First-principles data

crystal; space group; case; theory; remark; result
orthorhombic AcScO3; Imma, No. 74; Sr_Ac, site fraction 1/8; HSE06; doubtful: the moment doesn't fit the electron count, so bands are partly filled on this k-mesh; "computed max. energy gap near E_F 5.737 eV; computed E_LUMO − E_HOMO 0.000 eV; net spin magnetic moment per cell 0.752 Bohr magnetons; maximum site-projected spin moment 0.093 Bohr magnetons"
rhombohedral Ag3Bi3ZrS8; R-3m, No. 166; neutral Ag_S (5-fold site), 30 atoms per supercell; HSE06; -; "computed max. energy gap near E_F 1.041 eV; computed E_LUMO − E_HOMO 0.000 eV"